Simulation summary

We ran HSE06 on a cerium dopant on a strontium site (Ce_Sr) in CuSr2O2Br in R-3m, rhombohedral and found that its (+1/+2) double donor level above the valence band is 0.40 eV, its (+1/+2) double donor level below the conduction band is 3.78 eV, its (0/+1) donor level above the valence band is 3.42 eV and its (0/+1) donor level below the conduction band is 0.76 eV.